Compound; Space group; Case; Functional; Quadrupole coupling eQVzz/h of ²⁷Al [MHz]; Net spin on the atom (in its Voronoi cell) [electrons]
wurtzite AlN; P63mc; Cd on Al's site, charge 0, spin 1/2, about C3v symmetry, nucleus: Al with 4 N at 1.87 to 1.90 Å, 1.9 Å from the atom with the most spin, mean of 3 alike; PBEsol on HSE06 geometries; 4.35; 0.000
theta-aluminium oxide; C2/m; V_Al–N_O center, charge -2, spin 1, on the Al site with 4 O at a mean 1.77 Å and the O site with 3 Al at a mean 1.83 Å, about Cs symmetry, nucleus: Al with 6 O at 1.81 to 2.08 Å, part of the defect, 6.33 Å from the atom with the most spin; DD-PBE0 on HSE06 geometries; -11.9; 0.000